Simulation summary

Compound  Space group  System  Functional  Remark  Result
Ni2Al3  P-3m1  Hf on Al's site, the lowest of the inequivalent sites  r2SCAN  -  Bader charge of Hf 1.49 e; magnetic moment of Hf 0 μB; relaxation volume 9.2 Å³; shortest Hf-Ni distance 2.49 Å; shortest Hf-Al distance 2.94 Å
m-HfO$_2$(010) sandwiched by Pt(111) electrodes  -  Hf atom (bonded to 5 O at 1.99 to 2.22 Å, 1 H at 2.31 Å and 1 Pt at 3.00 Å; bonded to the added H; 3.0 Å into the monoclinic HfO2(010) from the electrode's outer plane) at H on O's site (1.7 Å into the monoclinic HfO2(010) from the electrode's outer plane) in a stack  r2SCAN  one small model of the interface  Bader charge of Hf (ground state) 2.58 e; gain of electrons on the atom with a core hole (in the bands within about 1 eV of the Fermi level) 0.19
clean GaAs(110) surface  -  Hf atom (bonded to 3 N and 5 C) of intact adsorbed HfCp(NMe2)3, surface concentration Γ = 0.74 nm⁻²  r2SCAN on r2SCAN+rVV10 geometries  -  Bader charge of Hf (ground state) 2.27 e; Bader charge of Hf (with the core hole, counting its charge) 2.19 e; adsorbate's gain of Bader electrons with the core hole (which overstates the charge transfer) 0.22
hydroxylated monoclinic HfO$_2$($\bar{1}$11) surface (2.3 terminal OH/nm², 2.3 bridging OH/nm²)  -  surface Hf atom (bonded to 5 O, and to Cl of the adsorbate; 1.6 Å below the adsorbate-free surface's top heavy atom) beside intact adsorbed WCl6, surface concentration Γ = 0.76 nm⁻²  r2SCAN on r2SCAN+rVV10 geometries  at best metastable, as a reacted form is lower; a bond of the surface opens  Bader charge of Hf (ground state) 2.59 e; Bader charge of Hf (with the core hole, counting its charge) 2.72 e
wurtzite aluminium nitride  -  Hf$_{\mathrm{Al}}$-Li$_{\mathrm{Al}}$ pair, charge -1, atom: Hf with 5 N at 1.96 to 2.76 Å, part of the defect  r2SCAN  -  Bader charge of Hf (ground state) 2.23 e
OH-terminated α-Al$_2$O$_3$(1$\bar{1}$02) with terminal and bridging OH densities of 4.1 and 4.1 nm⁻², respectively  -  Hf atom (bonded to 4 Cl, and to 3 O of the surface) of intact adsorbed HfCl4, surface concentration Γ = 0.82 nm⁻²  r2SCAN on r2SCAN+rVV10 geometries  a bond of the surface opens  Bader charge of Hf (ground state) 2.52 e; Bader charge of Hf (with the core hole, counting its charge) 2.55 e; adsorbate's gain of Bader electrons with the core hole (which overstates the charge transfer) 0.41
rhombohedral perovskite lanthanum aluminum oxide  -  Hf$_{\mathrm{Al}}$-Va$_{\mathrm{O}}$ pair, charge +1, atom: Hf with 5 O at 2.01 to 2.03 Å, part of the defect  r2SCAN  the vacancy's electrons may be shared out unevenly  Bader charge of Hf (ground state) 1.84 e
RuSi  Pm-3m  Hf on Si's site  r2SCAN  -  Bader charge of Hf 1.63 e; magnetic moment of Hf 0 μB; relaxation volume 8.6 Å³; shortest Hf-Ru distance 2.61 Å; shortest Hf-Si distance 2.93 Å
clean TiN(100) surface  -  Hf atom (bonded to 10 C and 2 Cl) of intact adsorbed HfCp2Cl2, surface concentration Γ = 0.86 nm⁻²  r2SCAN on r2SCAN+rVV10 geometries  a charge-transfer final state, so the main line may lie higher  Bader charge of Hf (with the core hole, counting its charge) 1.73 e; adsorbate's gain of Bader electrons with the core hole (which overstates the charge transfer) 1.14
cubic metallic rhodium  Fm$\bar{3}$m, no. 225  cleavage fracture on a (111) plane decorated with Hf_Rh substitutional defects, 1 Hf per 4 primitive in-plane unit cells (planar density 4.0 × 10¹⁴ cm⁻²), electrically neutral cell, fracture plane between layers 2.19 Å apart, Hf inside the crystal before fracture  r2SCAN  r2SCAN probably overstates the clean faces' magnetism  Bader charge of Hf 1.74 e; shortest Hf-Rh distance 2.687 Å; expansion normal to the sheet 0.14 Å
bare InP(110)  -  Hf atom (bonded to 3 N and 5 C) of intact adsorbed HfCp(NMe2)3, coverage 0.68 per nm²  r2SCAN on r2SCAN+rVV10 geometries  -  Bader charge of Hf (ground state) 2.28 e; Bader charge of Hf (with the core hole, counting its charge) 2.23 e; adsorbate's gain of Bader electrons with the core hole (which overstates the charge transfer) 0.17
cubic trinickel silicide  Pm$\bar{3}$m, no. 221  hafnium diffusion via vacancies, starting from Hf_Ni + V_Ni, lowest-energy pair with Hf moved to the Si site  r2SCAN  -  Bader charge of Hf (in the lowest state) 1.56 e; magnetic moment of Hf (in the lowest state) 0 μB; relaxation volume (in the lowest state) 7.5 Å³; shortest Hf-Ni distance (in the lowest state) 2.43 Å; shortest Hf-Si distance (in the lowest state) 2.64 Å
alpha-quartz GeO2  P3121  Hf on Ge's site next to P on Ge's site, charge +1, atom: Hf with 4 O at 1.92 to 2.01 Å, part of the defect  r2SCAN  -  Bader charge of Hf (ground state) 2.60 e
clean (100) facet of the cubic polymorph of TaN (distorted structure)  -  Hf atom (bonded to 4 I, and to N of the surface) of intact adsorbed HfI4, surface concentration Γ = 0.65 nm⁻²  r2SCAN on r2SCAN+rVV10 geometries  the thin slab distorts; the surface is metastable, as it has a lower form  Bader charge of Hf (ground state) 1.68 e; Bader charge of Hf (with the core hole, counting its charge) 1.24 e; adsorbate's gain of Bader electrons with the core hole (which overstates the charge transfer) 1.25